Computed values

- Ba3Pt7In2 in R-3m: r2SCAN first-neighbor distance r(Pt–In) 2.71 Å, shortest Pt–Pt bond length 2.81 Å, first-neighbor distance r(Ba–Pt) 3.32 Å, first-neighbor distance r(Ba–In) 3.36 Å
- Ba2GaSbAs in P2_1/m: r2SCAN+rVV10 reflectivity at 450 nm 36 %, reflectivity at 550 nm 29 %, reflectivity at 633 nm 29 %, reflectivity at 650 nm 29 %
- RhIrPt14 in Amm2: r2SCAN average volume per atom 15.2 A^3/atom
- SrCaCr(PO4)2 in P-1: r2SCAN+U magnetic moment per atom 0.00 μB per atom
- Mg3CdO4 in Pmmm: r2SCAN distance to the convex hull 83 meV per atom, E_coh per atom 4.66 eV/atom, mass density 4.98 g/cc
- LiCeCd6 in P4/mmm: r2SCAN shortest Cd–Cd bond length 2.96 Å, first-neighbor distance r(Li–Cd) 2.96 Å, first-neighbor distance r(Ce–Cd) 3.21 Å
- Ba2OTe in Cmcm: r2SCAN+rVV10 shifted to the HSE06 gap calculated offset of the absorption onset above the band gap 0.14 eV, absorption threshold for vertical transitions at α = 10 μm⁻¹ 3.66 eV, direct optical absorption coefficient α at λ = 589 nm 0.00 per μm, ideal solar cell efficiency for a 0.5 μm thick absorber with direct absorption only 10.0 %
- Sr3Au2Sn4 in C2/m: r2SCAN first-neighbor distance r(Au–Sn) 2.74 Å, first-neighbor distance r(Sr–Sn) 3.36 Å